Simulation summary

compound; case; functional; remark; ε(0/-2) − Ev [eV]
O_i in a-In-Ga-Zn-O (In:Ga:Zn = 2:1:3); at a site where it rests at charge 0 as a peroxide ion, with O bonded to Zn at 1.98 Å, Zn at 2.06 Å, Zn at 2.07 Å, and O bonded to Zn at 1.92 Å, In at 2.20 Å; DFT-r2SCAN; "a learned potential made the glass; not checked against measurements, and a related check on crystals missed; one site in one model"; 0.46